Task: estimate the OFR2 result for Au8In2SnPbSb4 [Cmmm].
Answer: density of states within about 0.4 eV of the Fermi energy 0.436 states/eV per atom

Q: What does DFT-r2SCAN give for Ni4AuIn [C2/m] (under an applied pressure of 5 GPa)?
A: The d_max from Au to its first coordination shell is 2.720 Å and the ΔV/V_0 is -2.598 %.

Task: estimate the DFT-PBEsol result for MnAu2Ag6 [P-1] (-1% axial strain in the [100] direction).
Answer: d_max from Au to its first coordination shell 2.963 Å and average lateral strain 0.422 %

Q: What does QSGW give for KMg4PAs2 [P4/mmm] (under an applied pressure of 1 GPa)?
A: The theoretical direct band gap is 2.126 eV.

Q: What does DFT-r2SCAN give for Al7P6Sb [Cm]?
A: The atomic volume is 21.6 Å3/atom.

Q: What does DFT-r2SCAN give for Cs2Ca2AsSb [P4mm]?
A: The G_H is 10.22 GPa, the polycrystalline Young's modulus (Hill) is 26.12 GPa, the C11 is 42.04 GPa, the C12 is 6.24 GPa and the C13 is 12.67 GPa.

Task: estimate the r2SCAN+rVV10 result for In2ZrSe3 [P2_1/m].
Answer: theoretical energy band gap 0.00 eV

Q: What does DFT-PBEsol give for Fe5Ga2Ge [I4/mmm]?
A: The atomic volume is 11.2 Å3/atom.